Computed values

We ran GGA-PBEsol on Mn2P2O7 (space group C2/m) (started as C2/m) (remark: doubtful: it includes the strain energy of another functional's geometry) and found that its formation energy from the elements is -2.03 eV per atom.
We ran DFT-LDA on In5AlAs6 (space group P3m1) ((0001)-plane biaxial strain: -0.75%) and found that its average volume per atom is 26.4 Å³/atom.